DFT results

Compound & Method & Remark & C–C distance at the transition state (breaking bond) [Å] & Imaginary frequency of the transition state (magnitude, rigid slab) [cm^-1] & Q_ads^TS (Bader, net) [e] & ZPE correction to Ea,fwd [eV] \\
\hline
fragmentation of adsorbed CH₂C(C)CH into CH₂CC and CH adspecies on Si-terminated t-MoSi₂(112) & rev-vdW-DF2 & the surface itself rearranges & 2.44 & 366 & -3.72 & -0.13 \\